DFT results

Ca3Mg5C16 (space group Fmmm) by DFT-r2SCAN (remark: doubtful: the cell and its end members may not have kept one structure) → energy of mixing from MgC2 and CaC2 in the P42/mnm structure 17.27 meV/atom